* isolated Ru adatom at the A-type step (square microfacet) of Rh(111): RPBE (remark: the same calculation in r2SCAN+rVV10 missed its lab check on metal adatoms; functionals disagree on its spin) adsorption energy at the step's foot, from the free atom (negative if bound) -5.090 eV
* a single Ir adatom at a B step (with a triangular microfacet) of Ru(0001): PBEsol (remark: the same calculation in r2SCAN+rVV10 missed its lab check on metal adatoms) adsorption energy at the step's foot, from the free atom (negative if bound) -7.710 eV
* one adsorbed Cu atom at a B-type step (triangular microfacet) of Cu(111) with an alternating Cu–W step edge: r²SCAN+rVV10 (remark: this method missed its lab check on metal adatoms; the adatom is partly embedded, or the surface buckles under it; the added element's arrangement is assumed) adsorption energy at the step's foot, from the free atom (negative if bound) -4.143 eV